{"formula": "Cd2Hf2N", "sg": "P-3m1", "case": "He_i", "xc": "DFT-r2SCAN", "binding energy of one added He atom [eV]": -2.13, "volume that one added He atom takes up [Å³]": 9.3, "change of the cell's net moment with one He atom added [μB]": 0.00}
{"formula": "zinc-blende RuC", "xc": "r²SCAN+rVV10", "shear modulus [GPa]": 72, "Young's modulus [GPa]": 200}
{"formula": "Sr6NaO6F", "sg": "R-3", "xc": "DFT-r2SCAN", "energy of formation [eV/atom]": -2.91}
{"formula": "W8TaInSe6S12", "sg": "P6_3/mmc", "xc": "r²SCAN+rVV10", "bulk modulus [GPa]": 37}
{"formula": "YCa5Ge3", "sg": "Imm2", "xc": "DFT-PBEsol", "energy of formation [eV/atom]": -0.60}
{"formula": "ZrScTe2", "sg": "P-3m1", "xc": "DFT-r2SCAN", "bulk modulus [GPa]": 78}
{"formula": "Hf6PdZn", "sg": "Pm-3", "xc": "r²SCAN+rVV10", "net moment [μB/atom]": 0.00}
{"formula": "α-Al2O3", "sg": "R-3c", "case": "(0001) slab", "xc": "DFT-r2SCAN", "surface energy [J/m2]": 1.88, "observed": "Al2O3 (R-3c): mean surface energy 1 J/m² (from equilibrium with liquid nickel, sessile drop)"}
{"formula": "DyTm3O6", "sg": "R3", "xc": "DFT-r2SCAN", "remark": "4f moments left out", "net moment [μB/atom]": 0.00}
{"formula": "InHgKCs2TeS3", "sg": "P2_1/c", "xc": "DFT-HSE06", "calculated band gap [eV]": 2.46}
{"formula": "Cd3GeTe4", "sg": "I-42m", "xc": "r²SCAN+rVV10", "density [g/cm³]": 5.39, "energy above competing phases [meV/atom]": 117, "cohesive energy [eV/atom]": 2.55}
{"formula": "Bi7RuO32N8", "sg": "Cm", "xc": "r²SCAN+rVV10", "density [g/cm³]": 5.93, "energy above competing phases [meV/atom]": 79, "cohesive energy [eV/atom]": 3.94}